Simulation summary

Within DFT-HSE06, cerium at the zirconium position (Ce_Zr) in monoclinic zirconia [No. 14] (remark: less sure for a partly filled d or f shell; the host's gap may be too narrow; not checked against measurements) is found to have a transition level above valence band (0/-1) of 3.57 eV and a transition level below conduction band (0/-1) of 1.69 eV.
Within DD-RSH-CAM, silicon at the aluminum position (Si_Al) in wurtzite aluminum nitride [No. 186] (remark: this method missed its lab check) is found to have a transition level above valence band (+1/-1) of 6.22 eV and a transition level below conduction band (+1/-1) of 0.17 eV.